* YNiSb2 [P4/nmm]: r2SCAN density of electronic states at ε_F 0.54 per eV per atom